Calculated properties

formula	symmetry	case	method	remark	result
β-Mn3Al9Si	-	-	DFT (r2SCAN)	-	ΔH_f -0.25 eV per atom
ordered K0.75Na0.25NbO3	No. 229	-	DFT (r2SCAN)	doubtful	orientationally averaged effective hole mass (harmonic average) 1.499 mₑ
LaPt4Pd	No. 187	-	DFT (r2SCAN)	-	D(E) averaged from about 0.4 eV below to about 0.4 eV above E_F 0.629 states/eV per atom
SrCa5S6 (0 1 0)	No. 12	12.1 Å thin film	hybrid DFT (HSE06)	-	average nearest-neighbor distance 2.776 Å; film thickness measured between the outermost atomic centers 10.24 Å; minimum atomic pair distance r_min 2.733 Å